First-principles data

beta-trisilicon tetranitride, Ti_i defect, charge +2, spin 1, about S6 symmetry, nucleus: N with 3 Si at 1.77 to 1.78 Å and 1 Ti at 2.39 Å, 2.39 Å from the atom with the most spin, mean of 6 alike; PBEsol on HSE06 geometries; isotropic ¹⁴N hfcc: -0.51 MHz; nitrogen-14 anisotropic hyperfine parameter (A∥ − a)/2: -0.20 MHz; CQ(¹⁴N): -1.22 MHz; Voronoi atomic spin population ρ: 0.013 electrons
wurtzite GaN (P63mc), F on N's site next to a vacancy of Ga, charge 0, spin 1/2, about C1 symmetry, nucleus: N with 4 Ga at 1.95 to 1.96 Å, 2.98 Å from the atom with the most spin; DD-PBE0 on HSE06 geometries; isotropic ¹⁴N hfcc: 4.32 MHz; nitrogen-14 anisotropic hyperfine parameter (A∥ − a)/2: 2.25 MHz; CQ(¹⁴N): 0.11 MHz; Voronoi atomic spin population ρ: 0.039 electrons